Computed values

Crystal & Symmetry & Case & Method & Remark & Result \\
\hline
cubic BN (boron nitride) & F-43m & aluminum at an interstitial site, [defect] = 1×10²⁰ cm⁻³, q = +3, ignoring scattering from mobile carriers & HSE06 (partly with r²SCAN force constants) + T-matrix and Boltzmann transport & the same calculation in r2SCAN missed its lab check on dopants that give free carriers; the defect's scattering is probably a little low & lattice thermal conductivity at 300 K (with only the defect's force-constant change, as if it had no mass) 374 W/(m K) \\
hexagonal La2O3 & P-3m1 & Nb on La's site & DD-RSH-CAM & this charge state isn't settled & distance from the Nb atom to its nearest neighbour, O (charge +3) 1.85 Å; displacement of the Nb atom from the lattice site (charge +3) 0.40 Å \\
AlN(10-10), with one NH2 on each top Al and one H on each top N & - & band of the Al-N stretch of NH2 bonded to Al (mixed with the motion of the slab's own bonds; one mode per cell) at the reacting site after the step N-H* + MoO2Cl2 → N-MoO2Cl* + HCl, 0.9 nm² cell & PBEsol & the product may have lower forms & mean length of the stretching bonds 1.836 Å \\
NiCp adsorbed on Al/Ni-terminated NiAl(110) precovered with 3.2 I per nm² & - & surface cell area 0.94 nm² & rev-vdW-DF2 & this method missed its lab check on clean surfaces & formation energy (against Ni(s), CH4(g) and H2(g)) 4.80 eV; change in adsorption energy from the clean surface (positive if weaker) -0.15 eV \\
wurtzite Al₀.₆₇Sc₀.₃₃N with Be on 8.33% of the cation sites and O on 8.33% of the anion sites & - & zero external stress, random alloy modelled by one Al₂₈Sc₁₆Be₄N₄₄O₄ SQS & LDA & not checked against measurements & lattice constant a 3.237 Å; lattice constant c 4.860 Å \\
amorphous SiO₂ with 4.1×10¹⁴ OH/cm² & - & reaction [C4H7O2]* + Hf(NMe2)4 → NMe2* + [C4H7O2]Hf(NMe2)3 (Hf(NMe2)4 = tetrakis(dimethylamido)hafnium) at a full inhibitor layer of butanoic acid (bound by nPrCOOH + OH* → C4H7O2* + H2O; 3.4 per nm²), 1.45 nm² surface unit cell, gas-phase pressure of 10 Pa & transition-state theory on optB88-vdW//r²SCAN+rVV10 & not checked against measurements; an unconfirmed saddle; one patch of a glass that a learned potential made; the slab has a lower form; with estimated vibrations & log10 of the rate constant of the reaction from the adsorbed state in s⁻¹ (250 °C) -4.3 \\
monoclinic hafnium oxide & - & gold at the hafnium position, charge -2, spin 1/2, about C1 symmetry, nucleus: Hf with 7 O at 2.05 to 2.29 Å, 3.04 Å from the atom with the most spin & HSE06 & hardly checked against measurements for such a metal; the isotropic part lacks core polarization & principal ¹⁷⁷Hf hyperfine value (smallest in size) -4.87 MHz; principal ¹⁷⁷Hf hyperfine value (middle in size) -5.27 MHz; principal ¹⁷⁷Hf hyperfine value (largest in size) -5.79 MHz \\
amorphous Si2N2O with 1.7 NH2, 3.4 OH and 3.4 NH per nm² & - & reaction C3H9OSi* + H* → C3H10OSi at a full inhibitor layer of (dimethylamino)trimethylsilane (bound by SiMe3(NMe2) + H* → SiC3H9* + C2H7N; 2.5 per nm²), 1.18 nm² cell & HSE06-D3(BJ)//r²SCAN+rVV10 & r2SCAN+rVV10 missed its lab check on layers' densities and losses; from a constrained structure, not a true saddle; its edge-sharing tetrahedra may be unusually reactive; one patch of a glass that a learned potential made; the slab has a lower form & activation barrier 3.75 eV \\
monoclinic InGaZnO₄ (IGZO) & P2/m & missing gallium atom, no cation disorder, lowest-energy defect geometry at each charge & HSE06 & a doubtful state; the supercell may bias an open shell's anisotropy; not checked against measurements & change in formation energy at a hydrostatic volume change of -1.5% (charge 0) 83 meV; change in formation energy at a hydrostatic volume change of +1.5% (charge 0) -120 meV; change in formation energy at -2% biaxial strain in the (001) plane (charge 0) 249 meV; change in formation energy at +2% biaxial strain in the (001) plane (charge 0) -385 meV; change in formation energy at -1% strain under uniaxial stress along [100] (charge 0) 48 meV; change in formation energy at +1% strain under uniaxial stress along [100] (charge 0) -59 meV \\
Ta2N & P-31m & Al on Ta's site, rich limits set by the pure elements or spontaneous vacancies, ignoring other compounds & RPBE on r²SCAN geometries & not checked against measurements & solution energy (Ta-rich, Al from bulk Al) 1.28 eV; solution energy (N-rich, Al from bulk Al) 0.11 eV \\
substitutional La on the Hf site in the TiN(111)/orthorhombic Hf₀.₅Zr₀.₅O₂/TiN(111) stack with 5.6 extra O atoms per nm² & - & o-phase Hf₀.₅Zr₀.₅O₂, distance to outer electrode plane 7.7 Å (interface 1), site CN = 7 (O), 6.3×10¹³ cm⁻² & LAK & one site in one model & number of Bader electrons that the electrode gains from the defect -0.80; Bader charge of the La atom 2.11 e \\
the gas-phase abstraction BCl3 + SiH3 → BCl2 + SiH3Cl & - & - & r²SCAN-D4//ωB97X-D3(BJ) & - & reaction enthalpy at 298 K 38.4 kJ/mol \\
the gas-phase reaction SiMe3I → SiMe2I + Me & - & - & PBE0-D3(BJ) & - & Si-C distance to the leaving ligand in the reactant 1.864 Å; total Wiberg-Mayer bond order to the leaving ligand 0.90; relaxed force constant of the bond that breaks 291 N/m; Bader charge on the leaving ligand in the reactant -0.69 e; electronic dissociation energy to unrelaxed fragments 416 kJ/mol \\
hydroxylated (111) surface of MgO with a bridging OH coverage of 13.1 nm⁻² & - & surface O atom (bonded to H and 3 Mg, and to Al of the adsorbate; 0.2 Å above the adsorbate-free surface's top heavy atom; one of 3 alike) beside intact adsorbed AlCl3, 1.09 nm⁻² coverage & r²SCAN ΔSCF on r²SCAN+rVV10 geometries & its lab check passed, but had no case like this & core-level O 1s binding energy (from the vacuum level of the adsorbate-free surface, calibrated to one measured line) 534.65 eV; core-level O 1s binding-energy shift (relative to the substrate's own line) 2.42 eV; initial-state part of the O 1s shift (relative to the substrate's own line) 1.84 eV; final-state (screening) part of the O 1s shift (relative to the substrate's own line) 0.58 eV \\
amorphous Al₂O₃ with 7.2×10¹⁴ OH/cm² & - & Mo(CO)6 adsorbed on a full inhibitor layer of pivalic acid (bound by tBuCOOH + OH* → C5H9O2* + H2O; 3.6 per nm²), 1.11 nm² supercell & optB88-vdW//r²SCAN+rVV10 & not checked against measurements; one patch of a glass that a learned potential made; the slab has a lower form & molecular adsorption energy (negative if bound) -0.50 eV \\
tetragonal (P42/nmc) ZrO2 with La on 12.5% of the cation sites and compensating vacancies on 3.12% of the O sites & - & clamped to the polar phase's (001) plane at 0% biaxial strain, in its own lowest orientation, one quasi-random Zr28La4O62 cell & r²SCAN+rVV10 & the tetragonal cell is distorted, and is tetragonal only on average & mean Bader charge of La 2.14 e; mean Bader charge of Zr 2.69 e; mean Bader charge of O -1.35 e \\